Computed values

VAgCl5 (P-1, triclinic) | HSE (remark: the magnetic order is undecided) | net spin moment 0.1 μ_B/atom
Sn3Mg4Rb (P4/mmm, tetragonal), (101) face | r²SCAN | E_surf 0.5 J m⁻²
rhombohedral AlBiO3 (R3c, rhombohedral), (11-20) face | r²SCAN (remark: perhaps lowered by a distortion) | E_surf 1.0 J m⁻²
Be3N2 (Ia-3) | r²SCAN | formation energy -1.2 eV/atom; vs measured: formation enthalpy = -589 kJ/mol (cubic)
PrKSiS4 (P21, monoclinic) | HSE (remark: 4f levels left out) | theoretical VBM–CBM gap 3.7 eV
NdCo2Ga5 (Immm) | r²SCAN | crystal density 7.70 g/cm3 | signed distance to the hull of all other phases (positive above) 40 meV/atom | density of states at the Fermi energy 0.49 per eV per atom
MgFeO4B warwickite | the RPA on the spins' coupling (on r2SCAN+U's orbitals) | RPA energy gain of ferromagnetic over antiparallel alignment -26 meV per magnetic atom
KBiO2 (C2/c) | HSE | theoretical VBM–CBM gap 2.7 eV
GaZnAgTe3 (C2221, orthorhombic) | r²SCAN | volume 30 Å^3/atom
CuHfSiAs (P4/nmm, tetragonal), (102) face | r²SCAN | work function 4.2 eV
Y3Ba5S8 (R-3m, rhombohedral) | r²SCAN | bulk modulus K 61 GPa
InKO2 (R-3m, rhombohedral) | AFQMC on cohesion (against r2SCAN) | AFQMC correction to E_coh 0.04 eV/atom
C4H4N8 (P21/c, monoclinic) | HSE | theoretical VBM–CBM gap 4.1 eV
γ-Nb5Si3 | r²SCAN | theoretical VBM–CBM gap 0.0 eV; vs measured: Nb5Si3 (I4/mcm): band gap = 0 eV (metallic, no gap)
PdTlF6 (P21/c, monoclinic) | a test of r2SCAN+U's magnetic order (no splitting calculated) (remark: not an altermagnet) | HSE06 mean altermagnetic band splitting 0.000 eV
FeMn5 (Cmmm, orthorhombic) | r²SCAN | bulk modulus K 81 GPa
Fe2YGe2 (I4/mmm, tetragonal) | r²SCAN | volume 17 Å^3/atom
MoAg3Te4 (P-43m, cubic) | r2SCAN+rVV10 | volume 32 Å^3/atom
Co2Fe7 (P-3m1, trigonal), (01-12) face | r²SCAN | work function 4.4 eV
Fe2CaNaSi4O12 (P1, triclinic) | r2SCAN+U | shear modulus 65 GPa | Young's modulus of elasticity 164 GPa
HfCuSi2 (P4/nmm) | the RPA on the volume (on r2SCAN's orbitals) | V_0 (RPA) 15.08 Å^3/atom
LiZrSn (P4/nmm) | r²SCAN | net spin moment 0.0 μ_B/atom
LiAsTeO6 (P-31c, trigonal) | r²SCAN | shear modulus 42 GPa | Young's modulus of elasticity 108 GPa
BiCuCa (F-43m, cubic) | r²SCAN | net spin moment 0.0 μ_B/atom